According to r²SCAN+rVV10 with HSE06 band edges, V$_{\mathrm{Cs}}$ in Cs$_2$RbInP$_2$ (Ibam) (in the growth that favours it most) (remark: further charges may be stable) has an energy of defect formation with the Fermi level at the gap centre of 1.07 eV.
According to DFT (r2SCAN), the (2 0 -1) surface of Ca2NiRuO6 (C2/m) (terminated by a half layer of O, with a half layer of Ru, a half layer of O and Ca beneath) has an O surface-atom displacement along the outward normal, referenced to the slab center of -0.14 Å.
At the hybrid DFT (HSE06) level, LaYBr$_6$ (C2/m) shows a calculated monolayer band gap of 4.74 eV.
At the r²SCAN with HSE06 band edges level, Al$_{\mathrm{Hf}}$ in Ba$_4$Hf$_3$O$_{10}$ (I4/mmm) (site 4e at 0 0 0.14) shows a luminescence band width at 300 K for capture of an electron by the defect with charge 0 of 0.62 eV.
At the DFT (r2SCAN) level, a (111)-oriented surface of CsCN$_7$ (P2$_1$2$_1$2$_1$) (a half layer of N termination above a half layer of N, CN (out of CN$_2$), CsN (out of CsN$_2$) and 2 N, from the bulk band edges) shows an electron affinity (EA) of 2.58 eV.
According to hybrid DFT (HSE06), Al on Si's site next to Si on C's site in 4H-SiC (P63mc) (remark: Al_Si–Si_C(+5) may not be converged) has a binding energy (positive = bound) for Fermi level at the valence band maximum of 1.68 eV.
At the r²SCAN with HSE06 band edges level, F on O's site in TaVO5 (P21/c) (site 4e at 0.01 0.52 0.26, in the growth that favours it most) (remark: further charges may be stable) shows a defect formation energy at the valence band maximum (q = +1) of -2.65 eV and a defect formation energy at the valence band maximum (q = 0) of 0.51 eV.
According to hybrid DFT (HSE06), a (311)-oriented surface of V$_2$O$_5$ (C2/m) (O termination above V and O, from the bulk band edges) has an IP of 9.40 eV.